BaSrZr<sub>2</sub>O<sub>6</sub> in No. 123, at 6 GPa by WC → calculated E<sub>g</sub> 3.22 eV